Calculated properties

r2SCAN-D4//ωB97X-D3(BJ) gives GeCl$_{4}$ + SiF$_{2}$ → GeCl$_{3}$SiClF$_{2}$ (insertion, gas phase) a ΔH$_{rxn}$ at 298 K of -196.9 kJ/mol.
detailed balance with unit sticking on rev-vdW-DF2 predicts that CH$_{3}$CH$_{2}$CH$_{3}$ on Ni-terminated δ-Ni$_{2}$Si(100), axes b < a < c (remark: this method missed its lab check on binding energies) has a log10 of the desorption rate constant in s⁻¹ at 200 °C of 10.4, a log10 of the desorption rate constant in s⁻¹ at 300 °C of 11.3 and a log10 of the desorption rate constant in s⁻¹ at 400 °C of 11.9.